Calculated properties

HISS predicts that praseodymium nickel silicide (PrNiSi) (I41md, No. 109) has a volume of 19.4 Å³ per atom. DFT (PBEsol) gives intermetallic FeCo3 (Pmmn, No. 59) (remark: doubtful: the run may have ended in a false, metastable or unconverged electronic or spin state) a net magnetic moment of 0.96 μB per atom. r2SCAN meta-GGA predicts that BaSrAg2Te2F2 (P4mm, No. 99) has a lattice constant a of 4.438 Å, a lattice constant c of 9.711 Å, a density of 6.370 g/cm³ and a mean distance to the nearest neighbour of 2.735 Å. r2SCAN meta-GGA gives cesium chromium selenide (CsCr5Se8) (C2/m, No. 12) (at 2 GPa) a lattice constant a of 18.81 Å, a lattice constant b of 3.660 Å, a lattice constant c of 9.076 Å, a density of 5.621 g/cm³, a mean distance to the nearest neighbour of 2.568 Å and a shortest distance from Cr to its first shell of neighbours of 2.467 Å. PET-MAD-S 1.6 (machine-learned potential) gives Ga5As2Sb3 (R3m) a formation energy of -0.29 eV per atom. HSE06 hybrid DFT gives intermetallic Ni3CuAl2 (P3m1, No. 156) (remark: without LO-TO splitting) a highest zone-center phonon frequency of 383 cm⁻¹. DFT-LDA predicts that intermetallic Sc3IrZn2 (I4/mmm, No. 139) (I4/mmm order with 67% unlike pairs) has a density of states within about 0.4 eV of the Fermi level of 0.614 states/eV per atom. MACE-MPA-0 (machine-learned potential) predicts that La2SmAg (I4/mmm) (remark: not the ground state) has a formation energy of -0.13 eV per atom. r2SCAN meta-GGA gives Cu3FeSe2S2 (Cmm2, No. 35) a net magnetic moment of 0.38 μB per atom. vdW-DF-cx gives intermetallic TaMoCo (I4mm, No. 107) a net magnetic moment of 0.39 μB per atom. HISS gives manganese iron cobalt germanide (MnFe5CoGe) (P2/m, No. 10) (+2% biaxial strain in the (100) plane) a calculated band gap of 0.00 eV. GFN1-xTB (tight binding) predicts that gallium aluminum arsenide (Ga4AlAs5) (I-4, No. 82) (+1.5% biaxial strain in the (001) plane) has a lowest optical phonon at the zone centre (negative if imaginary) of 73.31 cm⁻¹. r2SCAN meta-GGA gives intermetallic VNi (P4/mmm, No. 123) (-0.5% uniaxial strain along [001]) a lattice constant a of 2.506 Å, a lattice constant c of 3.691 Å, a density of 7.856 g/cm³, a mean distance to the nearest neighbour of 2.506 Å, a shortest distance from Ni to its first shell of neighbours of 2.506 Å and a longest distance from Ni to its first shell of neighbours of 2.558 Å. DFT (PBEsol) predicts that Sb3Al2P4As (R3m) (remark: doubtful: it relaxed to a cell whose proportions differ from the given one's by over 8%) has a formation energy of 0.01 eV per atom. mBEEF gives Mg6SSeTe4 (P3m1, No. 156) a mean electron effective mass of 0.32 electron masses. DFT (PBEsol) gives Fe2Al2Si (P-3m1) a volume of 12.9 Å³ per atom. r2SCAN meta-GGA gives intermetallic NbNi2 (Immm, No. 71) (+3.6% shear strain between [001] and [100]) a density of states within about 0.2 eV of the Fermi level of 0.701 states/eV per atom, a mean Fermi velocity of 3.968 10⁵ m/s, an energy relative to the unstrained cell of 2.575 meV/atom and a shear stress of 1.720 GPa. MACE-MPA-0 (machine-learned potential) predicts that stannite Cu2CdSnTe4 (+2.4% biaxial strain in the (110) plane) has an energy relative to the unstrained cell of 8.004 meV/atom and a mean in-plane stress, positive in tension of 1.676 GPa. HSE06+D3(BJ) gives C4HN5 (P21/c, No. 14) (+0.5% uniaxial strain along [100]) a calculated band gap of 5.17 eV. HSE06+BSE predicts that MgZrF6 (Fm-3m) has a binding energy of the lowest direct exciton of 3.670 eV, an energy of the lowest bright exciton of 6.616 eV and a refractive index at 589 nm with excitons of 1.464. HISS predicts that Co6GaAl5 (Cmmm) has a calculated band gap of 0.00 eV. HSE06 hybrid DFT gives manganese iridium oxide (MnIr3O8) (R-3m, No. 166) (+2% uniaxial strain along [11-20]) (remark: doubtful: the cells may be in different spin or electronic states, so their differences needn't come from the stated change) a net magnetic moment of 0.21 μB per atom. vdW-DF-cx predicts that yttrium oxytelluride (I4/mmm, No. 139) (+1% biaxial strain in the (110) plane) has a calculated smallest direct gap of 2.216 eV. DFT (PBEsol) gives scandium carbide (Sc6C) (P-31m, No. 162) a density of states within about 0.2 eV of the Fermi level of 1.706 states/eV per atom, a shear modulus (Hill average) of 27.25 GPa, a Young's modulus (Hill average) of 71.07 GPa, an elastic constant C11 of 113.3 GPa, an elastic constant C12 of 44.59 GPa and an elastic constant C13 of 27.57 GPa. DFT-LDA gives uranium diantimonide (Pa-3, No. 205) a net magnetic moment of 0.67 μB per atom. rMS-RPBEl gives gold(III) chloride (P21/c, No. 14) a calculated band gap of 1.51 eV. MACE-MPA-0 (machine-learned potential) predicts that zirconium titanium tin selenide (ZrTiSn2Se2) (P4mm, No. 99) (at 1 GPa) has a volume of 21.4 Å³ per atom. MACE-MPA-0 (machine-learned potential) gives Ag2Sb2MnSe6 (C2/c) a shear modulus (Hill average) of 12.81 GPa, a Young's modulus (Hill average) of 32.39 GPa, a highest zone-centre vibration of the computed cell of 212.2 cm⁻¹, an energy relative to the C2/m order of -3.311 meV/atom, a Poisson's ratio (Hill average) of 0.264 and a longitudinal speed of sound in a polycrystal of 2.583 km/s. DFT (PBEsol) predicts that intermetallic Ta5Cr2 (C2/m, No. 12) (on the lattice of Ta5Mo2) has a bulk modulus of 170 GPa. r2SCAN meta-GGA predicts that intermetallic TaAu3 (Pmmn, No. 59) has a density of 18.58 g/cm³, a mean distance to the nearest neighbour of 2.787 Å, a lattice constant a of 4.715 Å, a lattice constant b of 6.096 Å, a lattice constant c of 4.800 Å and a mean distance from the Ta site to its 12 nearest neighbours of 2.896 Å. DFT (PBEsol) predicts that InAl4P4N (Imm2) has a mean electron effective mass of 0.32 electron masses. DFT (PBEsol) gives CdBe2S2Se (R3m, No. 160) a hole mass (harmonic mean over directions) of 0.431 m_e, a shear modulus (Hill average) of 34.78 GPa, a Young's modulus (Hill average) of 89.91 GPa, an elastic constant C11 of 111.5 GPa and an elastic constant C12 of 45.01 GPa.